- oxygen vacancy in TiN(001)/a-HfO2/TiN(001) stack (+5.2 O/nm²), in a-HfO2, 6.1 Å from the outermost atomic plane of the electrode at interface 1, coordinated by 3 Hf, 8.6×10¹³ cm⁻²: LAK (remark: one site in one model) charge state q(E_F = E_F,electrode) 2 e, Bader charge transfer from defect to electrode, in electrons gained by the electrode 0.70
- free-standing monolayer h-BN with a single B vacancy, in a periodic sheet of 71 atoms: r²SCAN+rVV10 largest displacement of an atom as the defect relaxes 0.33 Å
- Mo(HN(CH3)2)(N(CH3)2)(NH) adsorbed on Mo/N-terminated β-Mo2N(001): rev-vdW-DF2 net atoms-in-molecules (AIM) charge of the adsorbate -0.40 e, adsorption-induced work function change at a coverage of one adsorbate per 1.08 nm² -1.51 eV, top harmonic vibrational frequency of the adsorbed species 3399 cm^-1
- bare Cu(111), reaction Hf(NMe2)4 → Hf(NMe2)3* + NMe2* (Hf(NMe2)4 = tetrakis(dimethylamido)hafnium) at a full inhibitor layer of thiophene (bound by thiophene → C4H3S* + ½ H2; 4.7 per nm²), less one molecule per cell,, 1.48 nm² cell, gas at 10 Pa: transition-state theory on r²SCAN+rVV10 (remark: not checked against measurements; a surface atom is drawn up, over an unknown barrier; an unconfirmed saddle; the inhibitors move aside, over an unknown barrier; with estimated vibrations) log10(A / s⁻¹) for the reaction from the adsorbed state at 250 °C 9.9, log10 of the rate constant from the adsorbed state in s⁻¹ at 250 °C -10.5
- oxygen-deficient ferroelectric o-phase Hf0.25Zr0.75O2 (Pca2_1), uncompensated, O-site vacancy fraction 4.69%, all stresses relaxed to zero, one SQS model Zr24Hf8O61, homogeneous (not domain-wall) switching with polar and spacer layers swapped: DFT (r2SCAN) (remark: not checked against measurements; an electronic state is unsure) energy difference between the reversed and initial states at fixed dopant positions 23.0 meV per formula unit
- the reaction CH2CCHC* → CHCCHC* + H* on Ir(111): r²SCAN+rVV10//rev-vdW-DF2 (remark: the same calculation in rev-vdW-DF2 missed its lab check) activation barrier relative to the adsorbed reactant 0.96 eV
- CNH(ads) → CN(ads) + H(ads) on Si-terminated Mo5Si3(110): RPBE//rev-vdW-DF2 activation barrier relative to the adsorbed reactant 0.74 eV
- WS2 with 4 layers stacked AbA, CaC, AbA, BaB from the bottom up, stacking sequence read from the bottom up, capital letters denote anions: rev-vdW-DF2 (remark: not checked against measurements) a (constrained to the monolayer lattice constant a_ML) 3.170 angstrom, interlayer binding energy per van der Waals gap 22.61 meV/Å², electrostatic potential of the top vacuum region relative to the bottom one -0.2 mV, out-of-plane 2D polarization (positive upward) -0.002 pC/m
- B-doped wurtzite Al0.67Sc0.33N with B on 16.7% of cation sites, (0001) layer under equibiaxial strain of +1%, one Al24Sc16B8N48 special quasi-random cell, domain-wall-free polarity inversion through the h-BN-like layered structure: r²SCAN+rVV10 (remark: not checked against measurements) energy barrier to polarisation reversal, ΔE_b 220.9 meV per formula unit, energy difference between the reversed and initial states at fixed dopant positions 62.0 meV per formula unit
- gas-phase reaction HF + cyclo[NHSiH2NHSiH2] → NH2SiH2NHSiH2F, second reactant: a molecular model of a silazane ring of two Si; surface modeled: silicon nitride: transition-state theory with Eckart tunneling on ωB97M-V//ωB97X-D3(BJ) (remark: not checked against measurements; a structure keeps a stray imaginary mode) log10 of the bimolecular rate constant in cm³/(molecule·s) at 100 °C (high-pressure limit) -17.8, log10 of the bimolecular rate constant in cm³/(molecule·s) at 200 °C (high-pressure limit) -16.8, log10 of the bimolecular rate constant in cm³/(molecule·s) at 300 °C (high-pressure limit) -16.1, log10 of the bimolecular rate constant in cm³/(molecule·s) at 400 °C (high-pressure limit) -15.6
- Σ33 (225)[1-10] symmetric tilt grain boundary in bcc Ta: PBEsol + spin-orbit coupling + Landauer transport (remark: the same calculation in r2SCAN missed its lab check; may depend on the cell's size) resistance–area product (RA) 0.660 fΩ m², mean electron reflection probability 53.9 %, Landauer conductance divided by cross-sectional area 0.8171 ×10¹⁵ S/m²
- alpha-quartz silica, defect pair of Hf replacing Si and the H interstitial, charge 0, spin 1/2, about C1 symmetry, nucleus: O with 1 Si at 1.60 Å and 1 Hf at 1.92 Å, 2.3 Å from the atom with the most spin: hybrid DFT (HSE06) (remark: this charge is never the stable one) ¹⁷O A_iso -40.3 MHz, ¹⁷O anisotropic HFCC A_aniso (A∥ = A_iso + 2A_aniso) -6.49 MHz, ¹⁷O C_Q -2.90 MHz, EFG asymmetry parameter η 0.11, ∫(ρ↑ − ρ↓) dV over the atom's Voronoi cell 0.038 electrons, net s-electron spin within the atom's projector augmented-wave sphere 0.005 electrons
- isolated neutral Ti–Os atom pair, lowest state found, repulsive part of V(R), classical collision of moving Os with stationary Ti, lab-frame projectile energy: scalar-relativistic r²SCAN (remark: not checked against measurements) S_n(E = 497 eV) 620 eV Å², S_n(E = 1492 eV) 1240 eV Å², S_n(E = 4974 eV) 2410 eV Å², S_n(E = 14922 eV) 3910 eV Å²
- wurtzite aluminum nitride [P63mc, No. 186], Al self-interstitial, charge 0, spin 1/2, about Cs symmetry, nucleus: Al with 4 N at 1.89 to 2.12 Å and 1 Al at 2.48 Å, 3.0 Å from the atom with the most spin, mean of 2 alike: hybrid DFT (HSE06) (remark: the isotropic part lacks core polarization) principal ²⁷Al hyperfine coupling of smallest magnitude 24.6 MHz, ²⁷Al principal hyperfine constant A_ii (middle in magnitude) 24.7 MHz, largest-magnitude principal value of the ²⁷Al hyperfine tensor 50.4 MHz
- diamond cubic Si [Fd-3m], Sn on Si's site next to interstitial C, charge -1, spin 1/2, about Cs symmetry, nucleus: Si with 1 C at 1.79 Å, 2 Si at 2.31 Å and 1 Sn at 2.62 Å, 2.67 Å from the atom with the most spin: hybrid DFT (HSE06) (remark: probably depends on the cell's size) ∫(ρ↑ − ρ↓) dV over the atom's Voronoi cell 0.031 electrons, net s-electron spin within the atom's projector augmented-wave sphere 0.005 electrons, net p-electron spin within the atom's projector augmented-wave sphere 0.003 electrons, atomic d spin population ρ_d (PAW sphere) 0.004 electrons
- amorphous Al2O3 with a surface fluorine density of 7.2 nm⁻², C atom (bonded to 3 H and Al; one of 2 alike) of intact adsorbed AlMe3, adsorbate coverage of 0.90 per nm²: HSE06 ΔSCF on r²SCAN+rVV10 geometries (remark: its lab check passed, but had no case like this; one small patch, and a learned potential made the glass; the surface is metastable, as it has a lower form; partly dissociated, with a bond stretched by over 18%; at best metastable, as a reacted form is lower; a bond of the surface opens) binding energy E_b of the carbon 1s level with respect to the vacuum level of the surface without adsorbates (calibrated to one measured line) 289.83 eV
- tetragonal Al3Ti (titanium trialuminide) [I4/mmm, No. 139], freestanding 0.65-nm-diameter nanowire oriented along the [100] direction, D022 structure, 8 atoms per repeat, as Al6Ti2, 300 K, current along the wire: DFT (r2SCAN) (remark: not checked against measurements; magnetic here, unlike the bulk, perhaps spuriously; very sensitive to the Fermi level) ballistic conductance 1.26 G₀, area-specific ballistic conductance G_bal/A 0.299 ×10¹⁵ S/m², bulk-normalized ballistic conductance per area 0.542, conductivity relative to bulk at the same constant relaxation time 0.494, percentage of ballistic conductance carried by majority-spin electrons 44 %
- Y-doped wurtzite AlN with Y on 25% of cation sites, zero external stress, random alloy modelled by one Al36Y12N48 SQS: r²SCAN+rVV10 unit-cell volume per cation site 23.90 Å3, axial ratio 1.559, mean u parameter 0.3901
- Hf0.5Zr0.5O2 + 3.12 at.% Ti (cation basis), orthorhombic Pbca, antipolar, zero external stress, random alloy modelled by one Zr16Hf15TiO64 SQS: r²SCAN+rVV10 effective coordination number of titanium 6.4, average bond length of Ti 2.043 angstrom, effective coordination number of hafnium 6.9, average bond length of Hf 2.135 angstrom, effective coordination number of zirconium 6.8, average bond length of Zr 2.147 angstrom
- monoclinic InGaZnO4 (IGZO) [P2/m, No. 10], defect pair of Hf replacing In and Hf replacing In, row-ordered Ga/Zn, charge state +2, at the In site coordinated by 6 O (2.17–2.23 Å): DFT (r2SCAN) (remark: such values missed their lab check, which had only other elements) Zn 2p core-electron binding energy shift ΔCEBE referenced to defect-free bulk (initial-state model, mean of 2 atoms at a distance of 3.1 Å from the defect centre) 0.61 eV, Ga 2p core-electron binding energy shift ΔCEBE referenced to defect-free bulk (initial-state model, mean of 2 atoms at a distance of 6.0 Å from the defect centre) 0.71 eV
- gaseous Ni(CO)3(N2), name: tricarbonyl(dinitrogen)nickel: ωB97M-V//ωB97X-D3(BJ) cation relaxation energy (E_relaxed − E_neutral geometry) -0.61 eV
- amorphous In-Ga-Zn-O (In:Ga:Zn = 2:1:2), O atom (bonded to 1 In and 2 Ga; to 2 In and 2 Ga without the defect; 2.87 Å from the defect) at an O vacancy holding one H (charge +1; as H on metal; the missing O was bonded to 1 In, 1 Ga and 2 Zn; nearest metals Zn at 2.0 Å, Zn at 2.0 Å, Ga at 2.2 Å, In at 2.9 Å and Zn at 3.1 Å): DFT (r2SCAN) (remark: such values missed their lab check; a learned potential made the glass; includes a lasting rearrangement of the glass) electric quadrupole coupling constant C_Q of the O-17 nucleus 4.67 MHz, EFG asymmetry parameter η 0.22
- cyclo[CH(Si)CHCHCHCH]* on Si-terminated TiSi(210) (b < c < a setting): rev-vdW-DF2 nearest-neighbor distance from adsorbate Si to surface Si 2.46 angstrom, nearest-neighbour Si_ads–Ti_surf distance 2.47 angstrom, nearest-neighbour C_ads–Ti_surf distance 2.63 angstrom, r(Si–C) within the adsorbate 1.99 angstrom, maximum C-C bond length within the adsorbate 1.48 angstrom
- bare TiN(100) surface, reaction MoF6 → MoF6* (between the inhibitors) at a full inhibitor layer of ethanol (bound by EtOH → C2H5O* + ½ H2; 6.7 per nm²), surface cell area 1.78 nm², p = 10 Pa: transition-state theory on optB88-vdW//r²SCAN+rVV10 (remark: not checked against measurements; each molecule is taken to wait as the bound ion; from a constrained structure, not a true saddle; the top may be a constrained point on the way into the layer; with estimated vibrations) base-10 logarithm of the reverse rate coefficient in s⁻¹ at 400 °C 2.7
- the gas-phase dissociation InCl3(OMe2) → InCl2(OMe2) + Cl: B2GP-PLYP-D3(BJ)//ωB97X-D3(BJ) (remark: not checked against measurements) BDE(0 K) 3.93 eV
- H-doped Σ13 (31-40)[0001] symmetric tilt grain boundary in hcp Ru, one impurity atom per 0.83 nm²: DFT (r2SCAN) (remark: not checked against measurements; the host has moments that may be an artifact) E_FS^seg (interstitial site in bulk Ru, solute unmoved by the cleavage, negative = binding) -0.84 eV
- B-doped wurtzite AlN with B on 16.7% of cation sites, (0001) film, biaxial strain ε = +3%, one quasi-random cation arrangement in an Al40B8N48 cell: DFT (r2SCAN) (remark: not checked against measurements) static relative permittivity ε_r normal to c at constant strain 9.53, ε_zz (static, z ∥ c) at constant strain 10.40
- gaseous GeF3I⁺, doublet, cation of: trifluoroiodogermane: ωB97X-D3(BJ) Ge partial atomic charge (Hirshfeld) 0.76 e, charge on each fluorine atom by Hirshfeld partitioning -0.14 e, I partial atomic charge (Hirshfeld) 0.67 e, Ge Hirshfeld spin population 0.02, Hirshfeld spin population per F atom 0.00, I Hirshfeld spin population 0.97
- isolated neutral F–Y atom pair, lowest electronic state found, positive when Y carries the partial positive charge: scalar-relativistic r²SCAN dipole at 0.15 Å internuclear separation 2.91 D, dipole at 0.2 Å internuclear separation 0.42 D, dipole at 0.25 Å internuclear separation 0.17 D, dipole at 0.3 Å internuclear separation 2.35 D, dipole at 0.35 Å internuclear separation 2.76 D, dipole at 0.4 Å internuclear separation 3.04 D
- isolated neutral Al–Co atom pair, for the lowest-energy unrestricted determinant found: scalar-relativistic MP2 (remark: unlike r2SCAN's) N_α − N_β at R = 1 Å 2, N_α − N_β at R = 1.4 Å 0.00, N_α − N_β at R = 1.5 Å 0.00, N_α − N_β at R = 1.6 Å 0.00
- gaseous Nb(vinyl)F4, name: tetrafluoro(vinyl)niobium: ωB97M-V//ωB97X-D3(BJ) C(2p) character of the hole left by vertical ionisation 90 %, fraction of the vertically ionized orbital outside the occupied free-atom shells 4 %, rms radius of the hole orbital for vertical ionization 1.4 angstrom
- rutile-type TiO2, (111) film clamped to the lattice of MoO2, space group C2/c, the ideal rutile cell's axes a ≤ b, single domain at 0 K and fixed strain: r²SCAN+rVV10 with its own Born charges and ε∞ (remark: this method missed its lab check; undoped rutile TiO2 comes out much too soft) static ε_r (E ∥ a) 68.3, ε_b(0) 68.3, static k value in the c direction 142